Calculated properties

1. Sr3Al2SnGe (space group Imm2): r2SCAN (remark: without LO-TO splitting) top zone-centre optical mode 389 cm^-1
2. Br4LiRu (space group I-4): PBEsol+SOC (remark: doubtful) electron effective mass m* 3.91 m₀
3. Ba2NaSr (space group P4mm): HSE06 density of states N(E) averaged over approximately E_F ± 0.2 eV 1.047 states/eV per atom, average electron speed at the Fermi level 2.332 10⁵ m/s
4. Br2Cl2KNa2Tl (space group P2/m): PBEsol+D3 highest Γ-point phonon frequency of the simulation cell 206.3 cm^-1, ΔE_mix vs. P2/m KNa2TlCl4 and P2/m KNa2TlBr4 11.88 meV atom⁻¹
5. MoN2Ta (space group Pmn2_1): r2SCAN volume 12.4 Å^3/atom
6. Al2CuTi3 (space group Pm): WC calculated E_g 0.00 eV
7. BaCdSe4Sn2 (space group C2/m): r2SCAN ΔH_f -0.94 eV per atom
8. AgInCl3Br (space group P1): SevenNet-0+D3(BJ) (machine-learned potential) ΔH_f -0.96 eV per atom
9. F6InSb (space group C2/m), sheared by +0.75% between the [100] and [010] axes: SevenNet-l3i5+D3(BJ) (machine-learned potential) (remark: doubtful: the cells may differ in a second way, such as a distortion that only some of them made, so their differences needn't come from the stated change) ΔE vs. the undeformed cell -1.491 meV atom⁻¹
10. Hg4SSe2Te (space group P-4m2): r2SCAN+D4 volume 29.7 Å^3/atom
11. Ge5C3 (space group R3m): TPSS density of states N(E) averaged over approximately E_F ± 0.2 eV 0.153 states/eV per atom
12. GaMgPdRh (space group F-43m): HSE06 softest optical mode frequency at q = 0 (negative if unstable) 153.8 cm^-1